Simulation summary

Ba2NbWN5 [Cmc21] by r²SCAN -> highest phonon frequency 951 cm-1, highest longitudinal phonon frequency at gamma 951 cm-1, mean phonon frequency 338 cm-1, Debye temperature of the mean phonon frequency 649 K, widest phonon gap 43 cm-1, zero point energy 62.9 meV/atom
AgIn2SbTe2 [#36], conduction electrons by r2SCAN with spin–orbit coupling (remark: The undoped crystal's own electrons and holes change the coefficient by 10 μV/K or more up to 10¹⁸ per cm³ at 600 K and up to 10¹⁹ at 900 K, and the second set's often at heavier doping and lower temperature too. Those values hang on the gap, and on giving electrons and holes the same relaxation time. r2SCAN usually makes a gap too narrow. HSE06 gives these bands a gap of 0.35 eV) -> highest power factor over relaxation time (300 K) 13 ×10¹⁰ W/(m K² s), highest power factor over relaxation time (600 K) 35 ×10¹⁰ W/(m K² s), highest power factor over relaxation time (900 K) 50 ×10¹⁰ W/(m K² s)